First-principles data

1. methylated a-SiO$_2$ (SiOCH model) with 2.8 Si-CH$_3$ and 1.4 OH per nm², reaction AlH3(NMe3) → AlH3* + NMe3 (AlH3(NMe3) = trihydrido(trimethylamine)aluminium) at a full inhibitor layer of (dimethylamino)trimethylsilane (bound by SiMe3(NMe2) + H* → SiC3H9* + C2H7N; 0.7 per nm²), lateral cell area 1.45 nm², under 10 Pa of gas: transition-state theory on ωB97M-V//r2SCAN+rVV10 (remark: not checked against measurements; no saddle was found; one patch of a glass that a learned potential made; the products lie above the transition state; the slab may have a lower form; with estimated vibrations) log10 of the reaction probability per collision (250 °C) -7.5
2. bare Cu(111) surface, reaction HfCp(NMe2)3 → C11H22HfN3* + H* (by C-H scission; HfCp(NMe2)3 = (cyclopentadienyl)tris(dimethylamido)hafnium) at a full inhibitor layer of (dimethylamino)dimethyl(octyl)silane (bound by SiMe2(nOct)(NMe2) → SiC12H28N* + ½ H2; 1.3 per nm²), lateral cell area 1.48 nm², under 10 Pa of gas: transition-state theory on optB88-vdW//r2SCAN+rVV10 (remark: not checked against measurements; the inhibitors move aside, over an unknown barrier; with estimated vibrations) Arrhenius activation energy of the reaction from the adsorbed state (250 °C) 1.31 eV, log10 of the rate constant of the reaction from the adsorbed state in s⁻¹ (250 °C) 0.1, log10 of the reaction probability per collision (250 °C) -10.4
3. amorphous HfO2 with 6.7 OH per nm², reaction [C8H17O3P]H* + Hf(NMe2)4 → [C8H17O3P]Hf(NMe2)3* + HNMe2 (Hf(NMe2)4 = tetrakis(dimethylamido)hafnium) at a full inhibitor layer of octylphosphonic acid (bound by OctPO3H2 + OH* → PC8H17O3* + H* + H2O; 5.0 per nm²), 1.19 nm² cell: rev-vdW-DF2//r2SCAN+rVV10 (remark: not checked against measurements; from a constrained structure, not a true saddle; one patch of a glass that a learned potential made; the reference layer relaxed to a lower form) transition-state energy (relative to the separated reactants) 7.03 eV, activation barrier (from the adsorbed state) 7.55 eV
4. bare W(110) surface, reaction [C4H9S]* + MoOF4 → F* + [C4H9S]MoOF3* at a full inhibitor layer of butanethiol (bound by BuSH → C4H9S* + ½ H2; 6.1 per nm²), cell footprint 1.48 nm²: r2SCAN+rVV10 (remark: not checked against measurements) reaction energy (from the separated reactants to the adsorbed products) -1.79 eV
5. bare TiN(100), reaction Ru(acac)2(CO)2 → C12H13O6Ru* + H* (by C-H scission, with the H going to the surface's N; Ru(acac)2(CO)2 = bis(acetylacetonato)dicarbonylruthenium), 1.78 nm² cell, gas at 10 Pa: transition-state theory on rev-vdW-DF2//r2SCAN+rVV10 (remark: this method missed its lab check on sticking probabilities; the adsorbed molecule has a nearly broken bond; the product can fall back, so it assumes a further step that takes 1 s) log10 of the net rate per site in s⁻¹, ignoring competing reactions (150 °C) -11.7, log10 of the net rate per site in s⁻¹, ignoring competing reactions (250 °C) -10.0, log10 of the net rate per site in s⁻¹, ignoring competing reactions (350 °C) -8.8, log10 of the net rate per site in s⁻¹, ignoring competing reactions (450 °C) -8.0
6. bare Ru(0001), RuO4 adsorbed on a full inhibitor layer of 1-hexyne (bound by BuCCH → C6H9* + ½ H2; 6.3 per nm²), less one molecule per cell,, 1.57 nm² cell: rev-vdW-DF2//r2SCAN+rVV10 (remark: not checked against measurements; it binds more strongly between the inhibitors; the adsorbed precursor is ionized, so this holds only at about one per cell) molecular adsorption energy (negative if bound) -0.70 eV